trisilylamine adsorbed on Ge(100)-(2×1), with one H on each dimer atom (coverage 0.78 per nm², intact) was studied in r²SCAN+rVV10, where its shortest nonbonded distance from adsorbate Si to surface H equals 2.83 Å.